Relaxed structures from a DFT study of Ge on Si's site at the C core of the basal 90° Shockley partial in SiC (P63mc)

They can include metastable forms and reference structures, such as a clean host or a free molecule. Learned potentials proposed many of the starting structures, and made any amorphous part.

The defect in the dipole's cell (C448GeSi447, charge +2), relaxed in r2SCAN:
896
Lattice="19.5527 -20.1928 -1.5565 17.7566 20.1928 1.5522 0 0 12.3107" pbc="T T T"
Si 8.975 -2.385 -0.185
C 8.889 -5.503 -0.063
C 17.572 -17.964 -0.012
Si 19.369 -17.339 -0.007
C 19.452 -15.448 -0.01
Si 15.941 -14.789 -0.011
Si 21.243 -14.822 -0.011
C 15.969 -12.903 -0.011
C 21.282 -12.921 -0.013
Si 14.207 -12.27 -0.012
Si 19.512 -12.286 -0.011
Si 24.852 -12.312 -0.019
C 14.205 -10.4 -0.012
C 19.52 -10.395 -0.011
C 24.864 -10.399 -0.014
Si 12.43 -9.786 -0.014
Si 17.743 -9.764 -0.011
Si 23.083 -9.758 -0.012
Si 28.433 -9.765 -0.016
C 12.412 -7.915 -0.019
C 17.721 -7.872 -0.01
C 23.076 -7.845 -0.009
C 28.441 -7.833 -0.009
Si 8.883 -7.35 -0.035
Si 14.172 -7.28 -0.012
Si 19.49 -7.242 -0.009
Si 24.857 -7.205 -0.008
Si 30.234 -7.213 -0.017
C 14.131 -5.405 -0.009
C 19.438 -5.351 -0.007
C 24.83 -5.288 -0.004
C 30.259 -5.29 -0.02
Si 10.644 -4.885 -0.02
Si 5.407 -4.812 -0.021
Si 15.876 -4.749 -0.006
Si 21.202 -4.71 -0.008
Si 32.08 -4.696 -0.011
Si 26.618 -4.631 0.027
C 10.653 -3.055 -0.01
C 5.486 -2.927 -0.018
C 15.779 -2.858 0.002
C 21.092 -2.812 -0.01
C 32.158 -2.785 -0.015
Si 13.992 -2.257 0.004
Si 3.786 -2.239 0.011
Si 19.268 -2.2 -0.005
Si 24.654 -2.131 0.011
Si 30.374 -2.122 -0.027
C 13.794 -0.371 0.03
C 19.065 -0.313 -0.001
C 35.995 -0.304 -0.002
C 26.569 -2.688 0.082
C 4.047 -0.346 0.072
Si 5.926 0.242 0.124
Si 12.001 0.218 0.082
Si 27.196 0.551 0.337
Si 9.407 0.203 1.201
C 8.07 -3.027 1.362
Si 25.061 0.54 1.43
C 8.969 2.095 1.411
C 20.225 -17.979 1.534
Si 22.037 -17.361 1.538
C 22.116 -15.466 1.53
C 16.803 -15.431 1.528
Si 23.919 -14.851 1.522
Si 18.585 -14.805 1.528
C 13.325 -12.881 1.528
C 18.622 -12.911 1.527
C 23.952 -12.939 1.522
Si 16.857 -12.278 1.527
Si 22.178 -12.296 1.526
C 11.549 -10.408 1.526
C 16.86 -10.397 1.527
C 22.19 -10.395 1.527
C 27.539 -10.41 1.522
Si 9.773 -9.803 1.523
Si 15.085 -9.773 1.527
Si 20.408 -9.762 1.528
Si 25.76 -9.759 1.525
C 9.765 -7.941 1.511
C 15.064 -7.892 1.526
C 20.392 -7.862 1.53
C 25.761 -7.834 1.529
Si 11.53 -7.322 1.525
Si 16.825 -7.255 1.529
Si 22.167 -7.229 1.53
Si 27.548 -7.197 1.534
C 6.255 -5.455 1.516
C 11.509 -5.463 1.529
C 16.775 -5.371 1.532
C 22.121 -5.331 1.532
C 27.556 -5.271 1.544
Si 8.029 -4.876 1.457
Si 13.242 -4.786 1.53
Si 18.528 -4.727 1.532
Si 23.892 -4.683 1.533
Si 29.382 -4.667 1.532
C 2.883 -2.87 1.542
C 13.169 -2.897 1.542
C 18.418 -2.833 1.536
C 23.783 -2.783 1.534
C 29.449 -2.761 1.532
Si 6.371 -2.358 1.526
Si 11.395 -2.314 1.528
Si 16.613 -2.218 1.543
Si 21.942 -2.181 1.532
Si 33.111 -2.18 1.529
C 21.707 -0.294 1.53
C 33.341 -0.283 1.51
Si 19.897 0.331 1.54
Si 35.159 0.341 1.531
Si 29.931 0.408 1.513
C 19.732 2.221 1.542
Si 5.175 2.797 1.547
Si 10.757 2.755 1.529
Si 16.162 2.823 1.549
Si 21.469 2.872 1.541
Si 31.862 2.904 1.543
C 5.245 4.697 1.536
C 10.689 4.66 1.531
C 16.072 4.713 1.543
C 21.4 4.751 1.545
C 31.92 4.782 1.543
Si 7.055 5.307 1.509
Si 12.471 5.316 1.539
Si 17.839 5.358 1.543
Si 23.146 5.41 1.549
Si 28.428 5.466 1.546
C 7.076 7.23 1.527
C 12.444 7.228 1.54
C 17.8 7.252 1.543
C 23.12 7.284 1.546
C 28.427 7.324 1.542
Si 10.655 7.855 1.54
Si 16.014 7.871 1.543
Si 21.341 7.891 1.544
Si 26.652 7.922 1.546
C 10.658 9.774 1.543
C 16.007 9.766 1.544
C 21.329 9.766 1.542
C 26.644 9.779 1.537
Si 14.23 10.402 1.545
Si 19.557 10.398 1.543
Si 24.867 10.387 1.539
C 14.25 12.311 1.547
C 19.571 12.288 1.545
C 24.866 12.252 1.535
Si 16.04 12.929 1.547
Si 21.346 12.9 1.542
C 16.093 14.825 1.55
C 21.387 14.781 1.543
Si 17.89 15.449 1.55
Si 27.655 -2.113 1.594
C 11.155 -0.428 1.597
C 1.336 -0.317 1.552
C 16.402 -0.331 1.56
Si 3.148 0.303 1.569
Si 14.577 0.284 1.586
C 3.345 2.194 1.553
C 14.396 2.178 1.556
C 30.084 2.291 1.554
C 24.92 2.381 1.551
Si 26.666 3.004 1.594
C 26.667 4.848 1.569
C 17.998 17.348 1.556
Si 16.251 17.992 1.553
C 28.153 -0.244 1.699
C 6.742 -0.523 1.758
C 8.275 -0.527 2.471
Si 8.807 -2.358 2.906
Si 8.882 -7.338 3.045
C 8.877 -5.479 3.02
Si 10.617 -4.832 3.05
Si 24.684 -2.132 3.044
C 30.78 -0.252 3.02
C 24.414 -0.243 3.005
Si 7.942 2.718 2.972
C 7.953 4.642 3.026
C 17.568 -17.963 3.067
Si 19.365 -17.338 3.07
C 19.449 -15.447 3.067
Si 15.951 -14.777 3.068
Si 21.241 -14.821 3.066
C 15.975 -12.896 3.067
C 21.28 -12.92 3.065
Si 14.209 -12.272 3.068
Si 19.511 -12.286 3.066
Si 24.854 -12.314 3.058
C 14.207 -10.403 3.066
C 19.52 -10.395 3.067
C 24.866 -10.4 3.064
Si 12.432 -9.791 3.064
Si 17.742 -9.765 3.067
Si 23.084 -9.759 3.066
Si 28.433 -9.765 3.064
C 12.419 -7.925 3.059
C 17.72 -7.873 3.068
C 23.076 -7.846 3.068
C 28.441 -7.833 3.073
Si 14.174 -7.282 3.063
Si 19.489 -7.242 3.069
Si 24.858 -7.206 3.068
Si 30.234 -7.213 3.075
C 14.134 -5.406 3.064
C 19.437 -5.352 3.071
C 24.832 -5.291 3.069
C 30.26 -5.291 3.083
Si 5.408 -4.817 3.065
Si 15.875 -4.746 3.071
Si 21.2 -4.711 3.071
Si 32.085 -4.702 3.074
Si 26.62 -4.633 3.072
C 5.493 -2.94 3.073
C 10.574 -2.939 3.057
C 15.774 -2.853 3.079
C 21.088 -2.815 3.072
C 32.173 -2.799 3.079
C 26.574 -2.691 3.071
Si 3.782 -2.248 3.081
Si 13.981 -2.248 3.086
Si 19.267 -2.201 3.075
Si 30.401 -2.129 3.071
C 13.704 -0.366 3.141
C 3.967 -0.35 3.111
C 19.062 -0.315 3.075
C 35.992 -0.302 3.077
Si 5.764 0.24 3.147
Si 0.501 0.323 3.095
Si 17.253 0.312 3.088
Si 22.548 0.365 3.052
Si 32.557 0.374 3.059
C 6.065 2.131 3.068
C 11.666 2.118 3.094
C 17.08 2.204 3.085
C 22.36 2.248 3.081
C 32.703 2.259 3.078
C 27.527 2.375 3.141
Si 13.457 2.781 3.092
Si 18.83 2.846 3.08
Si 24.07 2.938 3.101
Si 34.486 2.877 3.078
Si 29.28 3.005 3.087
C 13.38 4.681 3.081
C 18.745 4.731 3.081
C 24.034 4.802 3.098
C 29.299 4.85 3.081
Si 9.759 5.278 3.066
Si 15.158 5.335 3.083
Si 20.501 5.378 3.082
Si 31.072 5.442 3.081
Si 25.783 5.453 3.103
C 9.758 7.208 3.076
C 15.123 7.239 3.082
C 20.465 7.264 3.082
C 25.771 7.313 3.089
Si 7.978 7.86 3.07
Si 13.333 7.859 3.082
Si 18.683 7.88 3.082
Si 23.994 7.909 3.084
Si 29.311 7.925 3.081
C 13.332 9.768 3.083
C 18.673 9.766 3.082
C 23.984 9.771 3.079
Si 11.554 10.416 3.082
Si 16.899 10.399 3.083
Si 22.211 10.393 3.081
C 11.568 12.343 3.085
C 16.918 12.298 3.085
C 22.216 12.272 3.08
Si 13.366 12.948 3.085
Si 18.699 12.918 3.084
Si 23.99 12.87 3.073
C 18.751 14.809 3.087
C 13.408 14.852 3.086
Si 20.537 15.428 3.085
Si 15.22 15.465 3.088
C 15.32 17.367 3.09
Si 18.907 17.979 3.096
Si 11.821 0.218 3.189
Si 27.853 0.574 3.414
Si 8.339 0.213 4.293
C 8.055 -3.007 4.496
Si 29.992 0.545 4.502
C 8.795 2.081 4.503
C 20.222 -17.978 4.608
Si 22.034 -17.358 4.61
C 22.115 -15.464 4.604
C 16.802 -15.433 4.606
Si 18.585 -14.806 4.607
Si 23.918 -14.849 4.597
C 13.323 -12.887 4.607
C 18.622 -12.912 4.606
C 23.951 -12.938 4.597
Si 16.857 -12.277 4.607
Si 22.178 -12.295 4.602
C 11.55 -10.408 4.603
C 16.859 -10.396 4.607
C 22.19 -10.394 4.605
C 27.538 -10.411 4.599
Si 9.773 -9.804 4.598
Si 15.085 -9.771 4.605
Si 20.409 -9.761 4.606
Si 25.76 -9.759 4.603
C 9.766 -7.944 4.583
C 15.063 -7.89 4.604
C 20.393 -7.86 4.607
C 25.76 -7.832 4.607
Si 11.529 -7.321 4.589
Si 16.824 -7.255 4.607
Si 22.17 -7.226 4.607
Si 27.543 -7.188 4.612
C 6.256 -5.461 4.597
C 11.508 -5.458 4.582
C 16.773 -5.37 4.609
C 22.128 -5.326 4.609
C 27.534 -5.248 4.623
Si 8.02 -4.867 4.556
Si 13.248 -4.797 4.604
Si 18.527 -4.727 4.61
Si 23.903 -4.676 4.607
Si 29.337 -4.619 4.609
C 2.886 -2.864 4.622
C 13.183 -2.918 4.614
C 18.416 -2.833 4.613
C 23.817 -2.767 4.601
C 29.334 -2.635 4.606
Si 11.415 -2.366 4.626
Si 6.375 -2.299 4.609
Si 16.613 -2.218 4.617
Si 21.954 -2.179 4.605
Si 33.123 -2.18 4.61
C 1.351 -0.317 4.643
C 16.413 -0.331 4.625
C 21.714 -0.294 4.588
C 33.347 -0.284 4.606
Si 14.599 0.287 4.641
Si 19.897 0.331 4.607
Si 35.157 0.341 4.617
Si 25.116 0.399 4.59
C 3.362 2.189 4.635
C 14.404 2.18 4.624
C 19.729 2.22 4.618
C 24.962 2.287 4.629
C 30.133 2.386 4.621
Si 10.685 2.683 4.601
Si 5.201 2.782 4.628
Si 16.166 2.825 4.622
Si 21.465 2.871 4.618
Si 31.894 2.944 4.619
C 10.655 4.619 4.611
C 5.253 4.687 4.616
C 16.076 4.714 4.62
C 21.398 4.752 4.621
C 26.665 4.836 4.645
C 31.937 4.808 4.619
Si 7.063 5.293 4.588
Si 12.453 5.294 4.617
Si 17.841 5.358 4.62
Si 23.141 5.421 4.626
Si 28.427 5.456 4.629
C 7.079 7.221 4.604
C 12.436 7.215 4.618
C 17.801 7.252 4.621
C 23.117 7.291 4.623
C 28.427 7.318 4.622
Si 10.653 7.852 4.615
Si 16.014 7.871 4.62
Si 21.339 7.894 4.622
Si 26.652 7.921 4.624
C 10.658 9.772 4.619
C 16.008 9.766 4.621
C 21.328 9.768 4.62
C 26.644 9.776 4.615
Si 14.23 10.403 4.621
Si 19.557 10.398 4.621
Si 24.868 10.388 4.617
C 14.25 12.312 4.623
C 19.57 12.288 4.622
C 24.867 12.256 4.612
Si 16.04 12.929 4.624
Si 21.346 12.899 4.62
C 16.092 14.826 4.626
C 21.386 14.78 4.622
Si 17.89 15.45 4.627
C 17.997 17.35 4.633
Si 16.249 17.993 4.631
Si 27.39 -2.084 4.662
C 6.591 -0.403 4.688
Si 3.177 0.299 4.668
Si 26.666 2.985 4.668
C 11.026 -0.537 4.836
C 26.898 -0.237 4.764
C 9.483 -0.556 5.513
Si 8.974 -2.387 5.97
C 17.572 -17.964 6.143
Si 19.369 -17.339 6.147
C 19.452 -15.448 6.146
Si 15.941 -14.789 6.145
Si 21.243 -14.822 6.145
C 15.969 -12.903 6.144
C 21.282 -12.921 6.143
Si 14.207 -12.27 6.144
Si 19.512 -12.286 6.144
Si 24.852 -12.312 6.136
C 14.205 -10.4 6.143
C 19.52 -10.395 6.144
C 24.864 -10.399 6.141
Si 12.43 -9.786 6.141
Si 17.743 -9.764 6.144
Si 23.083 -9.758 6.143
Si 28.433 -9.765 6.139
C 12.412 -7.915 6.136
C 17.721 -7.872 6.145
C 23.076 -7.845 6.146
C 28.441 -7.833 6.146
Si 8.883 -7.351 6.12
Si 14.172 -7.281 6.143
Si 19.49 -7.242 6.146
Si 24.857 -7.205 6.147
Si 30.234 -7.213 6.138
C 8.889 -5.504 6.092
C 14.131 -5.405 6.147
C 19.438 -5.351 6.148
C 30.258 -5.29 6.135
Si 10.644 -4.888 6.136
Si 5.407 -4.812 6.134
Si 15.875 -4.748 6.149
Si 21.202 -4.71 6.147
Si 32.08 -4.696 6.144
C 10.652 -3.058 6.146
C 5.487 -2.926 6.136
C 21.092 -2.812 6.145
C 32.158 -2.785 6.14
Si 30.374 -2.122 6.128
C 24.274 -0.26 6.108
C 30.64 -0.224 6.084
Si 22.499 0.361 6.136
Si 32.506 0.377 6.129
C 11.692 2.12 6.136
Si 7.953 2.722 6.091
C 7.957 4.645 6.126
Si 9.76 5.281 6.145
Si 7.978 7.86 6.146
C 24.83 -5.288 6.152
Si 26.618 -4.631 6.182
C 15.777 -2.857 6.157
C 26.569 -2.688 6.237
Si 13.99 -2.254 6.159
Si 3.787 -2.238 6.166
Si 19.268 -2.2 6.151
Si 24.654 -2.131 6.167
C 13.789 -0.366 6.183
C 4.049 -0.346 6.227
C 19.066 -0.313 6.154
C 35.995 -0.304 6.153
Si 11.992 0.227 6.225
Si 0.494 0.325 6.169
Si 17.246 0.312 6.167
C 6.095 2.14 6.184
C 17.077 2.204 6.162
C 22.354 2.248 6.154
C 32.694 2.258 6.156
C 27.517 2.358 6.218
Si 13.469 2.793 6.153
Si 18.829 2.844 6.159
Si 24.068 2.941 6.151
Si 34.483 2.874 6.159
Si 29.272 2.962 6.176
C 13.384 4.687 6.156
C 18.745 4.73 6.16
C 24.033 4.803 6.159
C 29.294 4.824 6.167
Si 15.161 5.338 6.157
Si 20.501 5.377 6.161
Si 31.066 5.433 6.16
Si 25.783 5.451 6.177
C 9.759 7.21 6.152
C 15.125 7.24 6.158
C 20.465 7.263 6.16
C 25.771 7.312 6.165
Si 13.335 7.858 6.156
Si 18.683 7.88 6.16
Si 23.994 7.908 6.162
Si 29.312 7.926 6.159
C 13.334 9.766 6.158
C 18.673 9.766 6.16
C 23.984 9.771 6.157
Si 11.556 10.412 6.158
Si 16.898 10.399 6.16
Si 22.211 10.393 6.158
C 11.574 12.332 6.162
C 16.917 12.299 6.162
C 22.216 12.271 6.158
Si 13.369 12.945 6.164
Si 18.699 12.919 6.162
Si 23.99 12.868 6.153
C 13.414 14.849 6.167
C 18.751 14.81 6.164
Si 20.538 15.43 6.163
Si 15.223 15.463 6.166
C 15.327 17.365 6.17
Si 18.909 17.979 6.176
Si 5.93 0.243 6.278
Si 27.196 0.551 6.492
Si 9.405 0.202 7.359
C 8.07 -3.028 7.517
Si 8.028 -4.876 7.612
Si 25.061 0.54 7.586
C 8.968 2.094 7.57
C 20.225 -17.98 7.689
Si 22.037 -17.361 7.692
C 22.117 -15.466 7.685
C 16.803 -15.431 7.683
Si 23.919 -14.851 7.677
Si 18.585 -14.805 7.683
C 13.325 -12.881 7.683
C 18.622 -12.911 7.683
C 23.952 -12.939 7.677
Si 16.857 -12.278 7.682
Si 22.178 -12.296 7.681
C 11.549 -10.408 7.681
C 16.86 -10.397 7.682
C 22.19 -10.395 7.682
C 27.538 -10.407 7.678
Si 9.773 -9.803 7.678
Si 15.085 -9.773 7.682
Si 20.408 -9.762 7.684
Si 25.759 -9.758 7.68
C 9.765 -7.941 7.666
C 15.064 -7.892 7.681
C 20.392 -7.862 7.685
C 25.761 -7.833 7.685
Si 11.53 -7.322 7.681
Si 16.825 -7.256 7.684
Si 22.167 -7.229 7.685
Si 27.548 -7.196 7.689
C 6.255 -5.456 7.671
C 11.509 -5.463 7.684
C 16.775 -5.37 7.687
C 22.121 -5.331 7.687
C 27.556 -5.271 7.699
Si 13.242 -4.787 7.685
Si 18.528 -4.727 7.687
Si 23.892 -4.683 7.688
Si 29.382 -4.667 7.687
C 2.883 -2.87 7.697
C 13.169 -2.897 7.697
C 18.418 -2.833 7.69
C 23.783 -2.783 7.689
C 29.449 -2.761 7.688
Si 6.37 -2.359 7.681
Si 11.396 -2.314 7.68
Si 16.613 -2.218 7.697
Si 21.942 -2.181 7.688
Si 33.111 -2.18 7.685
Si 27.655 -2.113 7.75
C 11.156 -0.429 7.744
C 1.336 -0.317 7.707
C 16.402 -0.331 7.714
C 21.707 -0.294 7.685
C 33.341 -0.283 7.666
Si 3.147 0.303 7.723
Si 14.577 0.285 7.738
Si 19.897 0.331 7.695
Si 35.159 0.341 7.686
Si 29.931 0.408 7.669
C 3.344 2.194 7.705
C 14.395 2.178 7.702
C 19.732 2.221 7.697
C 30.084 2.291 7.71
C 24.921 2.381 7.707
Si 5.174 2.797 7.697
Si 10.757 2.755 7.661
Si 16.161 2.823 7.699
Si 21.469 2.872 7.696
Si 31.862 2.904 7.698
Si 26.666 3.004 7.749
C 5.245 4.697 7.69
C 10.689 4.659 7.687
C 16.072 4.713 7.698
C 21.4 4.751 7.7
C 26.667 4.848 7.725
C 31.92 4.782 7.698
Si 7.055 5.307 7.663
Si 12.47 5.316 7.695
Si 17.839 5.358 7.698
Si 23.146 5.41 7.705
Si 28.428 5.466 7.702
C 7.076 7.23 7.682
C 12.444 7.228 7.697
C 17.8 7.252 7.698
C 23.121 7.284 7.701
C 28.427 7.324 7.697
Si 10.655 7.855 7.691
Si 16.013 7.87 7.698
Si 21.341 7.891 7.699
Si 26.652 7.922 7.702
C 10.658 9.774 7.696
C 16.007 9.766 7.699
C 21.329 9.766 7.698
C 26.644 9.779 7.693
Si 14.23 10.402 7.699
Si 19.557 10.398 7.699
Si 24.867 10.387 7.695
C 14.25 12.311 7.702
C 19.571 12.288 7.7
C 24.865 12.252 7.69
Si 16.04 12.929 7.702
Si 21.347 12.9 7.697
C 16.093 14.825 7.705
C 21.387 14.781 7.698
Si 17.89 15.449 7.705
C 17.998 17.348 7.711
Si 16.251 17.992 7.709
C 6.74 -0.524 7.913
C 28.153 -0.244 7.854
C 8.273 -0.529 8.627
Si 8.806 -2.358 9.06
Si 7.922 2.719 9.12
C 17.569 -17.964 9.222
Si 19.366 -17.338 9.225
C 19.449 -15.447 9.223
Si 15.951 -14.777 9.223
Si 21.241 -14.821 9.222
C 15.976 -12.896 9.223
C 21.281 -12.92 9.22
Si 14.209 -12.272 9.223
Si 19.511 -12.286 9.222
Si 24.854 -12.314 9.214
C 14.207 -10.402 9.222
C 19.52 -10.395 9.223
C 24.866 -10.4 9.219
Si 12.432 -9.791 9.219
Si 17.742 -9.765 9.222
Si 23.084 -9.759 9.221
Si 28.432 -9.764 9.219
C 12.419 -7.925 9.214
C 17.72 -7.873 9.223
C 23.076 -7.846 9.223
C 28.441 -7.832 9.228
Si 8.882 -7.337 9.2
Si 14.174 -7.282 9.218
Si 19.489 -7.243 9.224
Si 24.857 -7.206 9.224
Si 30.234 -7.213 9.23
C 8.878 -5.479 9.175
C 14.135 -5.406 9.22
C 19.437 -5.352 9.226
C 24.832 -5.29 9.224
C 30.26 -5.29 9.239
Si 5.407 -4.818 9.22
Si 10.618 -4.83 9.205
Si 15.875 -4.747 9.226
Si 21.2 -4.711 9.226
Si 32.085 -4.702 9.23
Si 26.62 -4.633 9.228
C 5.491 -2.941 9.228
C 10.575 -2.936 9.212
C 15.775 -2.854 9.233
C 21.088 -2.815 9.227
C 32.173 -2.799 9.235
C 26.574 -2.691 9.227
Si 13.983 -2.25 9.24
Si 3.781 -2.249 9.236
Si 19.267 -2.201 9.23
Si 24.684 -2.132 9.2
Si 30.401 -2.129 9.227
C 19.061 -0.315 9.23
C 30.78 -0.252 9.175
C 35.992 -0.302 9.233
C 24.414 -0.243 9.16
Si 0.501 0.323 9.25
Si 17.253 0.312 9.243
Si 22.548 0.365 9.207
Si 32.557 0.374 9.215
C 6.052 2.13 9.218
C 11.697 2.1 9.193
C 17.078 2.204 9.238
C 22.36 2.248 9.236
C 32.703 2.258 9.234
Si 13.467 2.783 9.239
Si 18.828 2.846 9.235
Si 34.487 2.877 9.233
Si 29.28 3.005 9.243
C 7.953 4.643 9.181
C 13.38 4.682 9.237
C 18.745 4.731 9.236
C 29.299 4.85 9.237
Si 9.756 5.292 9.215
Si 15.159 5.336 9.238
Si 20.501 5.378 9.238
Si 31.072 5.442 9.237
C 9.755 7.217 9.227
C 15.124 7.24 9.237
C 20.465 7.264 9.238
C 25.771 7.313 9.244
Si 7.976 7.864 9.224
Si 13.335 7.863 9.236
Si 18.683 7.88 9.237
Si 23.994 7.909 9.24
Si 29.311 7.925 9.237
C 13.333 9.77 9.238
C 18.673 9.766 9.237
C 23.984 9.771 9.235
Si 11.553 10.417 9.236
Si 16.898 10.399 9.238
Si 22.211 10.393 9.236
C 11.568 12.343 9.24
C 16.918 12.299 9.24
C 22.216 12.272 9.235
Si 13.366 12.948 9.24
Si 18.699 12.918 9.24
Si 23.99 12.87 9.229
C 18.751 14.809 9.242
C 13.409 14.852 9.241
Si 20.537 15.427 9.24
Si 15.22 15.465 9.243
C 15.32 17.367 9.245
C 3.964 -0.35 9.265
C 13.709 -0.37 9.294
Si 5.759 0.239 9.3
Si 11.832 0.211 9.333
C 27.527 2.375 9.297
Si 24.07 2.938 9.257
C 24.034 4.802 9.253
Si 25.782 5.453 9.259
Si 18.907 17.979 9.25
Si 27.853 0.574 9.57
Si 8.323 0.202 10.45
C 9.766 -7.943 10.739
Si 11.529 -7.32 10.744
C 11.508 -5.457 10.737
Si 8.02 -4.866 10.711
C 8.055 -3.006 10.652
C 21.713 -0.294 10.743
Si 25.116 0.399 10.746
Si 29.992 0.545 10.657
C 8.718 2.063 10.659
Si 7.063 5.294 10.744
C 20.223 -17.978 10.764
Si 22.034 -17.358 10.767
C 22.116 -15.464 10.759
C 16.802 -15.433 10.762
Si 18.585 -14.806 10.763
Si 23.918 -14.85 10.753
C 13.323 -12.887 10.762
C 18.622 -12.912 10.761
C 23.952 -12.939 10.753
Si 16.857 -12.277 10.762
Si 22.178 -12.296 10.758
C 11.55 -10.408 10.758
C 16.859 -10.396 10.762
C 22.19 -10.395 10.76
C 27.537 -10.408 10.755
Si 9.773 -9.804 10.753
Si 15.085 -9.771 10.76
Si 20.409 -9.761 10.761
Si 25.759 -9.757 10.758
C 15.063 -7.89 10.759
C 20.393 -7.86 10.763
C 25.76 -7.831 10.763
Si 16.824 -7.255 10.762
Si 22.169 -7.226 10.763
Si 27.543 -7.188 10.767
C 6.256 -5.461 10.753
C 16.774 -5.371 10.765
C 22.128 -5.325 10.764
C 27.534 -5.247 10.778
Si 13.249 -4.797 10.759
Si 18.527 -4.727 10.766
Si 23.903 -4.676 10.763
Si 29.337 -4.619 10.764
C 2.886 -2.865 10.777
C 13.184 -2.917 10.769
C 18.417 -2.833 10.769
C 23.816 -2.767 10.756
C 29.334 -2.635 10.761
Si 11.417 -2.362 10.782
Si 6.371 -2.302 10.764
Si 16.614 -2.218 10.773
Si 21.954 -2.179 10.76
Si 33.123 -2.18 10.765
Si 27.39 -2.084 10.818
C 6.582 -0.409 10.844
C 1.35 -0.317 10.798
C 16.414 -0.331 10.78
C 33.347 -0.284 10.762
Si 3.175 0.298 10.824
Si 14.599 0.285 10.797
Si 19.896 0.331 10.763
Si 35.157 0.341 10.772
C 3.36 2.188 10.791
C 14.404 2.179 10.779
C 19.728 2.22 10.773
C 24.962 2.287 10.784
C 30.133 2.386 10.777
Ge 10.67 2.679 10.761
Si 5.196 2.782 10.783
Si 16.165 2.825 10.777
Si 21.464 2.871 10.773
Si 31.894 2.944 10.775
Si 26.666 2.985 10.823
C 5.253 4.687 10.771
C 10.655 4.686 10.766
C 16.076 4.715 10.775
C 21.397 4.752 10.776
C 26.665 4.836 10.8
C 31.937 4.808 10.775
Si 12.459 5.309 10.772
Si 17.841 5.359 10.776
Si 23.14 5.421 10.781
Si 28.427 5.456 10.785
C 7.08 7.223 10.76
C 12.44 7.225 10.774
C 17.802 7.252 10.776
C 23.117 7.291 10.779
C 28.427 7.318 10.777
Si 10.652 7.855 10.77
Si 16.015 7.871 10.776
Si 21.339 7.894 10.777
Si 26.652 7.921 10.78
C 10.658 9.774 10.774
C 16.008 9.767 10.776
C 21.328 9.768 10.775
C 26.644 9.776 10.77
Si 14.23 10.404 10.776
Si 19.556 10.398 10.776
Si 24.868 10.388 10.772
C 14.25 12.313 10.778
C 19.57 12.287 10.778
C 24.867 12.256 10.767
Si 16.04 12.929 10.779
Si 21.345 12.899 10.775
C 16.092 14.826 10.781
C 21.386 14.779 10.777
Si 17.89 15.45 10.782
C 17.998 17.35 10.788
Si 16.249 17.993 10.786
C 26.898 -0.237 10.919
C 11.031 -0.528 10.992
C 9.484 -0.552 11.666
C 30.64 -0.224 12.239
C 24.273 -0.26 12.263
Si 0.494 0.325 12.325
Si 17.245 0.312 12.322
Si 22.499 0.361 12.292
Si 32.506 0.377 12.284
C 6.085 2.139 12.344
C 17.075 2.204 12.319
C 22.354 2.248 12.309
C 32.695 2.258 12.311
Si 7.934 2.721 12.253
Si 13.481 2.795 12.317
Si 18.828 2.844 12.315
Si 24.068 2.941 12.306
Si 34.483 2.874 12.314
Si 29.272 2.962 12.331
C 7.956 4.645 12.282
C 13.385 4.689 12.311
C 18.745 4.73 12.315
C 24.032 4.803 12.314
C 29.294 4.824 12.322
Si 9.756 5.296 12.306
Si 15.162 5.34 12.313
Si 20.501 5.377 12.316
Si 31.066 5.433 12.315
Si 25.783 5.451 12.332
C 9.756 7.22 12.312
C 15.126 7.241 12.314
C 20.465 7.263 12.316
C 25.771 7.312 12.321
Si 7.976 7.864 12.303
Si 13.336 7.862 12.312
Si 18.683 7.88 12.315
Si 23.994 7.908 12.317
Si 29.312 7.926 12.314
C 13.335 9.768 12.314
C 18.672 9.766 12.315
C 23.984 9.771 12.312
Si 11.556 10.412 12.314
Si 16.898 10.399 12.316
Si 22.211 10.393 12.314
C 11.573 12.332 12.318
C 16.917 12.299 12.318
C 22.216 12.271 12.313
Si 13.369 12.945 12.319
Si 18.699 12.919 12.317
Si 23.991 12.868 12.308
C 13.414 14.849 12.322
C 18.75 14.81 12.32
Si 20.538 15.43 12.319
Si 15.224 15.463 12.322
C 15.327 17.365 12.325
Si 18.909 17.979 12.331
C 11.727 2.103 12.353
C 27.517 2.358 12.373
